With MACE-MPA-0 (machine-learned potential), we obtain for Na6OSI2 [Fm-3m] an energy of formation of -1.27 eV per atom.